At the RPBE level, Sn diffusion along the coincidence interface between Mo (110) and the Ti-terminated (111) face of TiN (matched at 14:13 surface cells, rotated by 0.8°, TiN strained by 0.2% and -2.7%) (remark: the same calculation in r2SCAN missed its lab check; an idealized interface) shows a segregation energy referenced to the solute's lowest-energy site in bulk Mo (negative values favor segregation) of -0.70 eV.